First-principles data

AuPt3Th4 (Imm2, #44) | r²SCAN | N_6d(E_F) of Th in states/(eV·Th atom) 0.74 | N_5f(E_F) of Th in states/(eV·Th atom) 0.21 | N_5d(E_F) of Pt in states/(eV·Pt atom) 0.097 | N_5d(E_F) of Au in states/(eV·Au atom) 0.072
C16H16N2OS (P-1, #2) | r²SCAN+rVV10 | energy above the ground-state hull 155 meV per atom | crystal binding energy relative to isolated atoms 5.00 eV/atom | crystallographic density D_x 1.39 g/cm3
AgAuK2Te2 (P-6m2, #187) | r²SCAN+rVV10 | volume per atom 30.5 A^3/atom
Cr2MgO8Pb (P-3m1, #164) | r²SCAN | average Bader volume of Pb 20.4 Å3 | average Bader volume of Mg 4.7 Å3 | average Bader volume of Cr 7.1 Å3 | average Bader volume of O 16.4 Å3
AuPt4 (R-3m, #166) | r²SCAN | interband contribution to ε_2 at 3 eV 10 | interband contribution to ε_2 at 5 eV 4.5
Cl3CsLiTl (P2_1/m, #11) | r²SCAN+rVV10 | volume per atom 33.7 A^3/atom
Fe4IrZr5 (P4/mmm, #123) | r²SCAN | magnetic moment on the iridium atom -0.12 Bohr magnetons
Ag3F12KRb4 (I4/mmm, #139) | r²SCAN | magnetic moment 0.00 μB/atom